DFT results

Formula; Symmetry; Case; Method; Remark; Result
TlICl; P2_1/c; window: 150 450; r2SCAN+rVV10; -; "dominant Raman peak position (150–450 cm⁻¹ window) 186 cm^-1; differential Raman cross-section per unit volume of the most intense peak between 150 and 450 cm⁻¹ 9861.6 10⁻⁹ per cm and steradian; combined scattering efficiency of all Raman peaks from 150 to 450 cm⁻¹ (longitudinal optical phonons omitted) 13706.9 10⁻⁹ per cm and steradian; area fraction of the most intense Raman band in the 150–450 cm⁻¹ range among all bands above 50 cm⁻¹ (excluding longitudinal modes) 61 %; highest Γ-point phonon frequency without LO–TO splitting 186 cm^-1"
SnCl3; P31c; -; r2SCAN+rVV10; with a line 84% as strong at 318 cm⁻¹; dominant Raman peak position (150–450 cm⁻¹ window) 283 cm^-1
GaTeCl; Pnnm; window: 150 450; r2SCAN+rVV10; -; "dominant Raman peak position (150–450 cm⁻¹ window) 364 cm^-1; differential Raman cross-section per unit volume of the most intense peak between 150 and 450 cm⁻¹ 593.7 10⁻⁹ per cm and steradian; combined scattering efficiency of all Raman peaks from 150 to 450 cm⁻¹ (longitudinal optical phonons omitted) 825.9 10⁻⁹ per cm and steradian; area fraction of the most intense Raman band in the 150–450 cm⁻¹ range among all bands above 50 cm⁻¹ (excluding longitudinal modes) 13 %; highest Γ-point phonon frequency without LO–TO splitting 369 cm^-1"
SnICl2; P-1; window: 150 450; r2SCAN+rVV10; -; "dominant Raman peak position (150–450 cm⁻¹ window) 197 cm^-1; differential Raman cross-section per unit volume of the most intense peak between 150 and 450 cm⁻¹ 2595.9 10⁻⁹ per cm and steradian; combined scattering efficiency of all Raman peaks from 150 to 450 cm⁻¹ (longitudinal optical phonons omitted) 3139.7 10⁻⁹ per cm and steradian; area fraction of the most intense Raman band in the 150–450 cm⁻¹ range among all bands above 50 cm⁻¹ (excluding longitudinal modes) 53 %; highest Γ-point phonon frequency without LO–TO splitting 229 cm^-1"